Computed values

Y_1 on Pd(111) / transition-state theory on RPBE with PBEsol's prefactor (remark: the same calculation in r2SCAN+rVV10 missed its lab check on barriers; the slab's magnetism may be an artefact; only a scale, as the barrier is under 3 kT) / Γ_hop per path in the easiest direction at 100 °C 1.1e+11 s⁻¹ / Γ_hop per path in the easiest direction at 250 °C 2.4e+11 s⁻¹ / Γ_hop per path in the easiest direction at 400 °C 3.8e+11 s⁻¹
isolated Co adatom on Mo(110) whose top layer contains Ru at a fraction of 1/4 / transition-state theory on r2SCAN+rVV10 (remark: not checked against measurements; functionals disagree on its spin; the added element's arrangement is assumed) / Γ_hop per path in the easiest direction at 25 °C 500 s⁻¹ / Γ_hop per path in the easiest direction at 100 °C 47000 s⁻¹ / Γ_hop per path in the easiest direction at 250 °C 8.5e+06 s⁻¹ / Γ_hop per path in the easiest direction at 400 °C 1.5e+08 s⁻¹
single Mo adatom on a single pseudomorphic layer of Ru on W(110) / transition-state theory on PBEsol (remark: not checked against measurements; a lower route may have been missed; the clean slab's structure differs between functionals; the added element's arrangement is assumed) / Γ_hop per path in the easiest direction at 25 °C 3.5 s⁻¹ / Γ_hop per path in the easiest direction at 100 °C 920 s⁻¹ / Γ_hop per path in the easiest direction at 250 °C 530000 s⁻¹ / Γ_hop per path in the easiest direction at 400 °C 1.8e+07 s⁻¹
Pt_1 on monolayer WS2 / transition-state theory on r2SCAN+rVV10 (remark: this method missed its lab check on barriers) / Γ_hop per path in the easiest direction at 25 °C 1800 s⁻¹ / Γ_hop per path in the easiest direction at 100 °C 150000 s⁻¹ / Γ_hop per path in the easiest direction at 250 °C 2.2e+07 s⁻¹ / Γ_hop per path in the easiest direction at 400 °C 3.6e+08 s⁻¹
Pt_1 on Cu(110) / transition-state theory on RPBE with r2SCAN+rVV10's prefactor (remark: the same calculation in r2SCAN+rVV10 missed its lab check on barriers) / Γ_hop per path in the easiest direction at 25 °C 39000 s⁻¹ / Γ_hop per path in the easiest direction at 100 °C 1.4e+06 s⁻¹ / Γ_hop per path in the easiest direction at 250 °C 7.8e+07 s⁻¹ / Γ_hop per path in the easiest direction at 400 °C 7.3e+08 s⁻¹
isolated Ag adatom on Al(111) under 1.5% biaxial tensile strain / transition-state theory on r2SCAN+rVV10 (remark: not checked against measurements; only a scale, as the barrier is under 3 kT) / Γ_hop per path in the easiest direction at 100 °C 1.2e+11 s⁻¹ / Γ_hop per path in the easiest direction at 250 °C 2.5e+11 s⁻¹ / Γ_hop per path in the easiest direction at 400 °C 3.7e+11 s⁻¹
a single Cu adatom on monolayer h-BN under 1.5% of biaxial tension / transition-state theory on HSE06//r2SCAN+rVV10 with r2SCAN+rVV10's prefactor (remark: the same calculation in r2SCAN+rVV10 missed its lab check on barriers; only a scale, as the barrier is under 3 kT) / Γ_hop per path in the easiest direction at 25 °C 1e+11 s⁻¹ / Γ_hop per path in the easiest direction at 100 °C 1.8e+11 s⁻¹ / Γ_hop per path in the easiest direction at 250 °C 3.5e+11 s⁻¹ / Γ_hop per path in the easiest direction at 400 °C 5e+11 s⁻¹
a single Ag adatom on Au(111) / transition-state theory on r2SCAN+rVV10 (remark: this method missed its lab check on barriers; only a scale, as the barrier is under 3 kT) / Γ_hop per path in the easiest direction at 100 °C 1.1e+11 s⁻¹ / Γ_hop per path in the easiest direction at 250 °C 2.3e+11 s⁻¹ / Γ_hop per path in the easiest direction at 400 °C 3.5e+11 s⁻¹
N_1 on Ir(100) / transition-state theory on RPBE with r2SCAN+rVV10's prefactor (remark: the same calculation in r2SCAN+rVV10 missed its lab check on barriers) / Γ_hop per path in the easiest direction at 25 °C 2.8e+09 s⁻¹ / Γ_hop per path in the easiest direction at 100 °C 1.2e+10 s⁻¹ / Γ_hop per path in the easiest direction at 250 °C 5.8e+10 s⁻¹